First-principles data

Q: What does r2SCAN+U give for vanadium(IV) oxide (VO2) [I41/amd]?
A: The shear modulus is 66 GPa and the Young's modulus is 174 GPa.

Task: estimate the r2SCAN+U result for Ni3VO4(AsO4) [C2/m].
Answer: shear modulus 73 GPa and Young's modulus 189 GPa

Task: estimate the DFT-r2SCAN result for scandium trifluoride (ScF3) [P-31c].
Answer: shear modulus 31 GPa and Young's modulus 69 GPa

Task: estimate the DFT-r2SCAN result for SrHfF6 [Fm-3m].
Answer: shear modulus 19 GPa and Young's modulus 51 GPa

Task: estimate the DFT-r2SCAN result for CoNi6Ga [P4/mmm].
Answer: shear modulus 100 GPa and Young's modulus 259 GPa

Task: estimate the r2SCAN+rVV10 result for LiLaCdTeO6 [R3].
Answer: shear modulus 50 GPa and Young's modulus 129 GPa

Q: What does DFT-r2SCAN give for WNiBe [Pnma]?
A: The shear modulus is 155 GPa and the Young's modulus is 387 GPa.

Q: What does DFT-r2SCAN give for ScInF6 [R-3]?
A: The shear modulus is 23 GPa and the Young's modulus is 43 GPa.

Q: What does DFT-PBEsol give for LiNi2B2 [P4/mbm]?
A: The shear modulus is 100 GPa and the Young's modulus is 259 GPa.

Q: What does r2SCAN+rVV10 give for Sr2PtI2 [P-3m1]?
A: The shear modulus is 9 GPa and the Young's modulus is 24 GPa.

Q: What does DFT-r2SCAN give for CrMn3Al2B4 [Pmm2]?
A: The shear modulus is 156 GPa and the Young's modulus is 355 GPa.

Task: estimate the DFT-r2SCAN result for Tl2Mg3PdO8 [R-3m].
Answer: shear modulus 45 GPa and Young's modulus 122 GPa

Task: estimate the DFT-r2SCAN result for La2Be2GeSi [P-6m2].
Answer: shear modulus 69.8 GPa and Young's modulus 163 GPa

Task: estimate the DFT-r2SCAN result for cubic perovskite SrFeO3 [Pm-3m].
Answer: shear modulus 105 GPa and Young's modulus 257 GPa

Q: What does DFT-r2SCAN give for HfN [R-3m]?
A: The shear modulus is 176 GPa and the Young's modulus is 435 GPa.
When HfN (rock salt, Fm-3m) is measured, the shear modulus is 174 GPa and the Young's modulus is 411 GPa.

Q: What does DFT-r2SCAN give for CoNi4Pt [Cmmm]?
A: The shear modulus is 102 GPa and the Young's modulus is 266 GPa.